DFT results

ScNiGe (010) surface (Pnma), film 8.1 angstroms in thickness; DFT (r2SCAN); surface energy 1.8 J/m^2
Heusler TiPd2Al (Fm-3m), (110) surface, 10.9 Å film; HISS (remark: doubtful: it includes the strain energy of another functional's geometry); surface energy 1.6 J/m^2
Nb4Au (001) surface (C2/m), film 10.8 angstroms in thickness; DFT-LDA (remark: doubtful: it includes the strain energy of another functional's geometry); surface energy 2.7 J/m^2
MgGa3 (111) surface (Pm-3m), film 11.9 angstroms in thickness; hybrid DFT (HSE06) (remark: doubtful: it includes the strain energy of another functional's geometry); surface energy 0.5 J/m^2
Pt4Cu5 (100) surface (I4/mmm), film 15.8 angstroms in thickness; HISS (remark: doubtful: it includes the strain energy of another functional's geometry); surface energy 1.8 J/m^2
RuZn3 (100) surface (I4/mmm), film 9.3 angstroms in thickness; DFT-LDA (remark: doubtful: it includes the strain energy of another functional's geometry); surface energy 2.4 J/m^2
Mg5Au6Ga (001) surface (Immm), film 6.9 angstroms in thickness; DFT (r2SCAN); surface energy 0.9 J/m^2
MgCdSSe (010) surface (Pm), film 14.6 angstroms in thickness; DFT-LDA (remark: doubtful: it includes the strain energy of another functional's geometry); surface energy 0.6 J/m^2
tantalum diboride (100) surface (I4_1/amd), film 7.9 angstroms in thickness; HISS (remark: doubtful: it includes the strain energy of another functional's geometry); surface energy 2.7 J/m^2
Zr3Au2In (110) surface (P4/mmm), film 8.7 angstroms in thickness; hybrid DFT (HSE06) (remark: doubtful: it includes the strain energy of another functional's geometry); surface energy 1.4 J/m^2
Ir8Pt (100) surface (I4/mmm), film 16.3 angstroms in thickness; SevenNet-l3i5 (machine-learned potential); surface energy 2.5 J/m^2
delta-Pd2Al3 (10-10) surface, film 10.9 angstroms in thickness; hybrid DFT (HSE06) (remark: doubtful: it includes the strain energy of another functional's geometry); surface energy 1.9 J/m^2
AuPd2InSn2 (10-10) surface (P-3m1), film 7.9 angstroms in thickness; DFT (PBEsol); surface energy 0.7 J/m^2
TaNbPd (100) surface (P4/nmm), film 6.5 angstroms in thickness; SCAN+rVV10 (remark: doubtful: it includes the strain energy of another functional's geometry); surface energy 3.0 J/m^2
TiCuAl (11-20) surface (P-6m2), film 8.4 angstroms in thickness; DFT-LDA (remark: doubtful: it includes the strain energy of another functional's geometry); surface energy 2.1 J/m^2
Ti5Co6Cu (001) surface (Immm), film 6.0 angstroms in thickness; DFT (r2SCAN); surface energy 2.4 J/m^2